DFT results

According to LAK, VNbO4 in Cmmm, no. 65 has a calculated band gap of 0.00 eV.
At the SCAN+rVV10 level, Hf6CSb in R-3, no. 148 shows an electronic DOS in a window of about ±0.2 eV centered on the Fermi energy of 0.439 states/eV per atom.
At the HLE16 level, CdZrF6 in Cmme (on the lattice of PbZrF6) (remark: doubtful) shows a reciprocal of the direction-averaged inverse hole effective mass of 2.948 m0.
According to PET-OMat-S+D3(BJ) (machine-learned potential), K2SiBr6 in I4/m, no. 87 has a bulk modulus B of 16 GPa.
According to LDA, Pb2BiI in R-3m, no. 166 has a C44 of 32.59 GPa, a ν_VRH of 0.285, a longitudinal sound velocity v_l (polycrystalline) of 2.727 km s⁻¹, a polycrystalline shear wave velocity of 1.496 km s⁻¹ and a Debye temperature derived from elastic moduli of 151.8 K.
According to SG4, MgZnSe2 in P1, no. 1 has a mean atomic volume of 24.2 Å3/atom.
At the PET-MAD-S 1.6 (machine-learned potential) level, Cu4Hg2SiGeS4Se4 in P1 shows a mean atomic volume of 21.2 Å3/atom.
At the PBEsol level, BaSrHgGe in P4/nmm, no. 129 shows an electronic DOS in a window of about ±0.4 eV centered on the Fermi energy of 0.570 states/eV per atom and a total-energy difference E − E(ordered F-43m) of 66.35 meV per atom.
At the r2SCAN+D3(BJ)-ATM level, C8H10BrNO in P-1 shows a heat of formation of -0.28 eV per atom.
According to HSE12s, Sc3As2Se in P-3m1 (on the lattice of Sc3As2S) has an electronic DOS in a window of about ±0.2 eV centered on the Fermi energy of 0.227 states/eV per atom.
According to PBEsol+D3(BJ), Sr2Ca2AsBiO in I4mm (+3% biaxial strain in the (110) plane) has a calculated band gap of 0.86 eV.
According to SevenNet-0 (machine-learned potential), ZrMn6GaSi5 in P-6m2, no. 187 (remark: without LO-TO splitting) has a top zone-centre optical mode of 455 cm⁻¹.
According to WC, D022 VPt3 in I4/mmm, no. 139 has an electronic DOS in a window of about ±0.2 eV centered on the Fermi energy of 0.938 states/eV per atom, an avg. Fermi velocity v_F of 3.095 10⁵ m/s, a spin polarization near E_F of 29.82 % and a largest single-site spin moment (m_max) of 0.603 μ_B. As measured, VPt3 (phase not stated) has an ordered moment of 1 μB (for V, 1.7 K, atomically ordered).
According to LDA, Ge5SnS5Se in P3m1, no. 156 (at 4.5 GPa) has a mean atomic volume of 18.7 Å3/atom.
At the HSE06 level, RuRhP in F-43m, no. 216 (remark: doubtful: it includes the strain energy of another functional's geometry) shows a heat of formation of -0.72 eV per atom.
At the r2SCAN+SOC level, Mg8Ag6AlSn in I4/mmm, no. 139 (remark: doubtful: it includes the strain energy of another functional's geometry) shows a heat of formation of -0.15 eV per atom.
At the PBEsol level, CrNiAl2 in P4/mmm, no. 123 shows a C12 of 110.5 GPa, a C13 of 130.3 GPa, a C33 of 203.8 GPa, a C44 of 127.9 GPa, a largest single-site spin moment (m_max) of 1.933 μ_B and a ν_VRH of 0.275.
According to optPBE-vdW, Ti2FePd9 in P4/mmm, no. 123 has an electronic DOS in a window of about ±0.4 eV centered on the Fermi energy of 0.641 states/eV per atom, a spin polarization near E_F of -28.52 % and a largest single-site spin moment (m_max) of 3.276 μ_B.
According to r2SCAN, Ca2PdAu3Al2 in P3m1 has a bulk modulus B of 60 GPa.
At the r2SCAN level, Hg3Ag in Pmm2 (on the lattice of Au3Ag) shows an electronic DOS in a window of about ±0.2 eV centered on the Fermi energy of 0.211 states/eV per atom.
At the r2SCAN level, In2Ga2Al3As7 in R3m, no. 160 shows an electron effective mass of 0.07 m0.
According to PBEsol, wolframite InTaO4 in P2/c (+0.5% biaxial strain in the (001) plane) has a reciprocal of the direction-averaged inverse hole effective mass of 1.984 m0, an E_strain of 0.442 meV per atom and a mean in-plane stress (negative in compression) of 1.414 GPa.
According to HSE06, cubic SrMoO3 has a calculated band gap of 0.00 eV.
At the PBEsol level, Hg2Pb4SeTe5 in P3m1, no. 156 shows a mean atomic volume of 40.1 Å3/atom.
At the LDA level, CeFeGe2 in Cmcm, no. 63 (with the lattice vectors of CeFeSi2) shows an electronic DOS in a window of about ±0.2 eV centered on the Fermi energy of 1.107 states/eV per atom.
According to r2SCAN, Ba2LaIrO6 in C2/m, no. 12 has a mean atomic volume of 15.8 Å3/atom.
According to HSE06, Rb2MnBr4 in I4/mmm (remark: not the ground state) has a bulk modulus B of 17 GPa.
At the PBEsol+DMFT level, SrRhIrGe2 in I-4m2, no. 119 (under biaxial strain of +1.5% in the (110) plane, other dimensions fixed) shows a largest paramagnetic-state d-shell local moment at long times of 0.000 μ_B, a largest unscreened (instantaneous) d-shell local moment of 1.156 μ_B and a quasiparticle mass enhancement of 1.026.
At the r2SCAN level, CsRbAg6Te4 in C2/m shows a mean atomic volume of 38.0 Å3/atom.
At the HSE06 level, Mo2Au in I4/mmm, no. 139 (at 20 GPa) shows an electronic DOS in a window of about ±0.2 eV centered on the Fermi energy of 0.477 states/eV per atom and an avg. Fermi velocity v_F of 7.342 10⁵ m/s.
At the HSE06 level, ScNi4Zn in F-43m, no. 216 (biaxial ε_∥ = +0.75%, (001) plane) shows an electronic DOS in a window of about ±0.2 eV centered on the Fermi energy of 0.396 states/eV per atom, an E_strain of 0.929 meV per atom and a mean in-plane stress (negative in compression) of 1.578 GPa.
At the PBEsol level, GeSiO4 in P-421m (remark: without LO-TO splitting) shows a top zone-centre optical mode of 873 cm⁻¹.